DFT results

crystal & symmetry & system & theory & result \\
\hline
Y$_2$Al$_2$Se & R$\bar{3}$m & on the lattice of Y2Ga2Se & r2SCAN & ρλ product along [001] 24.67 10⁻¹⁶ Ω m² \\
RuRh$_2$Zn & I$\bar{4}$m2 & - & PBEsol & ρλ product along [001] 11.16 10⁻¹⁶ Ω m²; Poisson's ratio ν$_H$ in the Hill approximation 0.323; longitudinal wave velocity of the polycrystalline aggregate 5.806 km s⁻¹; shear sound speed (polycrystalline) 2.968 km s⁻¹; elastic Debye temperature θ$_D$ 417.2 K \\
Sc2HfSnC & P4/mmm & - & r2SCAN & ρλ product along [001] 14.88 10⁻¹⁶ Ω m² \\
LaRuCoAs2 & I-4m2 & on the lattice of SrRuCoAs2 & PBEsol & ρλ product along [001] 12.79 10⁻¹⁶ Ω m² \\
NbSiC & P4/nmm & - & r2SCAN & ρλ product along [001] 3.944 10⁻¹⁶ Ω m² \\
Ca2Ag3La & P4/mmm & on the lattice of Ca2Mg3La & r2SCAN & ρλ product along [001] 17.12 10⁻¹⁶ Ω m² \\
LaAuGa$_3$ & I4mm & on the lattice of LaNiGa3 & PBEsol & ρλ product along [001] 20.80 10⁻¹⁶ Ω m² \\
HfAuCu & P4/nmm & - & r2SCAN & ρλ product along [001] 39.08 10⁻¹⁶ Ω m² \\